Task: estimate the r2SCAN meta-GGA result for Ir1 Ni2 Zn8 (Cmmm).
Answer: modulus of the iridium nuclear quadrupole coupling e²Qq/h 321 MHz and highest Ir NQR frequency 179 MHz

Task: estimate the r²SCAN+rVV10 and r²SCAN result for GeOSe (P21/c).
Answer: polaron-renormalized hole effective mass 5.3 m₀

Q: What does r2SCAN meta-GGA give for the Mössbauer hyperfine parameters of 197Au in Au2 Co1 La8 (C2/m)?
A: The quadrupole splitting ΔE_Q of Au is 2.28 mm/s, the EFG tensor eigenvalue V_zz for Au is 20.6 ×10²¹ V/m² and the quadrupole asymmetry parameter for gold is 0.53.

Q: What does r²SCAN with spin–orbit coupling give for Ba1 Cr1 N3 (P2₁/m)?
A: The orbital moment μ_L of Cr with magnetisation parallel to [103] is -0.009 μ_B and the Cr orbital moment for magnetization along [1 0 0.02] is -0.012 μ_B.

Q: What does r²SCAN+U give for SrMoF6 (R-3)?
A: The E_above_hull is 14 meV atom⁻¹.

Task: estimate the r2SCAN meta-GGA result for Hf1 N2 Sc2 (R3̄m).
Answer: optical dielectric constant (real part, 633 nm) -3.1 and imaginary part of the dielectric function at 633 nm 12

Task: estimate the r²SCAN+rVV10 shifted to the HSE06 gap result for Br4 Cs2 I2 Pd1 (I4/mmm).
Answer: RI at 589 nm 2.31

Task: estimate the r²SCAN with HSE06 band edges result for Nb_Zr in Ba1 N2 Zr1 (P4/nmm) (in the growth limit that most favours this defect) (remark: further charges may be stable).
Answer: energy of formation for net charge +1 with the electron chemical potential at the VBM -1.58 eV and energy of formation for net charge 0 with the electron chemical potential at the VBM 0.48 eV

Q: What does r2SCAN meta-GGA give for Ni2IrPdSi2 (P4mm)?
A: The modulus of the iridium nuclear quadrupole coupling e²Qq/h is 310 MHz and the highest Ir NQR frequency is 155 MHz.

Q: What does r²SCAN+rVV10 with HSE06 band edges give for the tetragonal MnGa(001)/orthorhombic zinc orthostannate (001) [spinel (100)] contact (remark: this method failed a lab check: a barrier's change between two metals on one substrate)?
A: The Schottky barrier height for electrons is 0.23 eV and the Schottky barrier height for holes is 2.58 eV.

Task: estimate the r²SCAN+rVV10 result for In1 Pt1 Te4 (C2/m).
Answer: EFG tensor eigenvalue V_zz for Pt 3.92 ×10²¹ V/m² and quadrupole asymmetry parameter for platinum 0.48

Task: estimate the r2SCAN meta-GGA result for Ge1 N1 Sr1 (P4/nmm).
Answer: daylight transmittance of a 10 nm film 58 %

Q: What does r2SCAN meta-GGA give for Ce3 Na4 S8 Tl1 (R3̄m)?
A: The Ce 4f electron count per atom (filled states) is 1.1 and the cerium 4f band centre (filled states only, Fermi level at zero) is -0.58 eV.

Q: What does r²SCAN with HSE06 band edges give for Fe_Ti in titanite (CaTiSiO₅) (C2/c) (remark: further charges may be stable)?
A: The zero-phonon line energy E_ZPL for capture of a hole by the defect with charge -1 is 2.39 eV, the relaxation energy for hole capture in charge state -1 is 1.04 eV, the mean phonon energy ħω for hole capture at q = -1 is 81 meV, the Huang–Rhys factor S (lower bound, hole capture, q = -1) is 12.8, the crossing-point barrier for nonradiative multiphonon hole capture by the center in charge state -1 is 0.43 eV and the free-to-bound emission peak (radiative hole capture, initial q = -1) is 1.34 eV.

Task: estimate the r²SCAN+rVV10 result for Cd1 Cl1 H1 O1 (P6₃mc).
Answer: root-mean-square displacement of cadmium along the c axis at 298 K 0.183 Å, Cd RMS displacement ⊥ c at 298 K 0.097 Å, root-mean-square displacement of oxygen along the c axis at 298 K 0.110 Å, O RMS displacement ⊥ c at 298 K 0.114 Å, root-mean-square displacement of hydrogen along the c axis at 298 K 0.128 Å and H RMS displacement ⊥ c at 298 K 0.217 Å

Task: estimate the r²SCAN with spin–orbit coupling result for Au3 Cr1 (P6₃/mmc).
Answer: magnetic anisotropy constant K -0.63 MJ/m³ and magneto-crystalline anisotropy energy E_MCA -0.27 meV per magnetic atom